DFT results

[HSE06] aluminum nitride, hydrogen-zirconium pair (H_i–Zr_Al), charge -1, spin 1/2, about Cs symmetry, nucleus: N with 3 Al at 1.84 to 1.85 Å and 1 Zr at 2.20 Å, 2.2 Å from the atom with the most spin: principal ¹⁴N hyperfine value (smallest in size) = 1.62 MHz, principal ¹⁴N hyperfine value (middle in size) = -2.70 MHz, principal ¹⁴N hyperfine value (largest in size) = -2.86 MHz, core-polarization part of the isotropic ¹⁴N hyperfine coupling = -0.82 MHz
[HSE06] gallium nitride, lithium-indium pair (Li_Ga–In_Ga), charge 0, spin 1, about C1 symmetry, nucleus: N with 3 Ga at 1.94 to 1.96 Å and 1 Li at 2.26 Å, with the most spin: principal ¹⁴N hyperfine value (smallest in size) = -4.41 MHz, principal ¹⁴N hyperfine value (middle in size) = -4.70 MHz, principal ¹⁴N hyperfine value (largest in size) = 48.0 MHz, core-polarization part of the isotropic ¹⁴N hyperfine coupling = -17.8 MHz